| Crystal | Symmetry | Functional | Result |
|---|---|---|---|
| Cr<sub>5</sub>Rh<sub>6</sub>Sn | #71 | r²SCAN | average volume of chromium atoms by Bader partitioning 10.5 Å^3; average volume of rhodium atoms by Bader partitioning 17.0 Å^3; average volume of tin atoms by Bader partitioning 15.4 Å^3 |
| Ag<sub>5</sub>Al<sub>2</sub> | #12 | r²SCAN | orbital-resolved DOS at E<sub>F</sub> for Ag 4d (eV⁻¹ per Ag atom) 0.050; orbital-resolved DOS at E<sub>F</sub> for Al 3p (eV⁻¹ per Al atom) 0.43 |
| TlOsH2Br8 | C2/m | r2SCAN+rVV10 | effective mass of electrons 1.60 m_e |
| V<sub>3</sub>Ru<sub>2</sub>Pt<sub>3</sub> | #71 | r²SCAN | logarithmic volume derivative of the magnetic moment 3.89; hydrostatic bulk modulus 232 GPa |